compound & system & theory & remark & net growth per cycle (GPC) of Mo at 100 °C [atoms/nm²] \\
\hline
thermal-mode ALD Mo on Mo(110) (precursor: Mo(C₆H₆)(CO)₃, co-reactant: H₂) & doses: 10 Pa for 2 s then 100 Pa for 10 s, with 5 s purges & a mean-field microkinetic model on rev-vdW-DF2 (worse than guessing on published processes) & this model missed its lab check; the model has no sink for the precursor's carbon, so any that stays limits growth; no growth of Mo, with solid MoC favoured; that may be false, as this functional puts deposition too far uphill; the lack of growth may be false, as a ligand can't leave in the model & 0.00 \\